Computed values

| formula | space group | method | result |
|---|---|---|---|
| BiCu2O2(PO4) | #62 | HSE | net magnetic moment 0.00 μB per atom |
| LiSiC2 | #88 | r²SCAN | volume 16.7 Å³ per atom |
| ThTiO4 | #88 | r²SCAN | density 7.27 g/cm³; energy above competing phases 17 meV/atom; cohesive energy 7.41 eV/atom |
| Mg5CdS6 | C2/m | DD-r²SCANH with spin-orbit coupling | excess of the least direct gap over the band gap by DD-r2SCANH 0.02 eV |